Task: estimate the PBE result for hcp Hf (remark: without LO-TO splitting).
Answer: highest optical phonon frequency at Γ 99 1/cm

Task: estimate the vdW-DF result for Sn3PtS8 (R-3m) (+1.6% biaxial strain in the (0001) plane, other dimensions held) (remark: without LO-TO splitting).
Answer: highest optical phonon frequency at Γ 303 1/cm

Q: What does PBEsol give for CuPt-ordered Ga2PAs (remark: without LO-TO splitting)?
A: The highest optical phonon frequency at Γ is 357 1/cm.

Q: What does GFN1-xTB (tight binding) give for SnSi3 (R3m) (remark: without LO-TO splitting)?
A: The highest optical phonon frequency at Γ is 458 1/cm.